Calculated properties

Ta2O5 (Pbam), +2% uniaxial strain along [100], other dimensions held; GGA-PBEsol; electron band mass: 0.70 mₑ
Ti8Pt (No. 139); SCAN+rVV10; density of states N(E) averaged over approximately EF ± 0.2 eV: 1.719 states/eV per atom
Ca3Hg3As2Sb (P-62m); r²SCAN; crystal density: 7.141 g/cc; mean nearest-neighbour (NN) spacing: 3.025 Å; lattice constant a: 7.879 Å; length of lattice vector c: 4.298 Å; average Hg-site bond length (12 nearest neighbors): 3.341 Å
CH3N3O2Se (No. 2); rVV10 (remark: without LO-TO splitting); ω_max(Γ): 3096 cm⁻¹
Sc5Ag4Sn (No. 123); HSE (remark: doubtful: the average over energy may be far from the value at the Fermi level itself, and can even change the other way); density of states N(E) averaged over approximately EF ± 0.2 eV: 0.558 states/eV per atom
ZrTa2Fe3 (P4/mmm), spins ferromagnetic; DFT-LDA; density of states N(E) averaged over approximately EF ± 0.4 eV: 0.956 states/eV per atom; degree of spin polarisation around EF: 31.63 %; maximum spin magnetic moment on a single atom: 0.735 Bohr magnetons
Co2BiSbO8 (Immm); GGA-PBEsol; V/N: 10.7 A^3/atom
BiTl2FeO6 (No. 1), spins up-up-down; GGA-PBEsol; mean nearest-neighbour (NN) spacing: 2.096 Å